{"compound": "Ca2Pd2GaSn3", "space_group": "Cm", "system": "at 0.5 GPa", "method": "SG4", "density of electronic states g(E) within roughly 0.2 eV on either side of the Fermi level [states/eV per atom]": 0.368}
{"compound": "BaPbGa4O8", "space_group": "Pm", "method": "r2SCAN", "remark": "doubtful", "reciprocal of the direction-averaged inverse hole effective mass [m_e]": 3.764}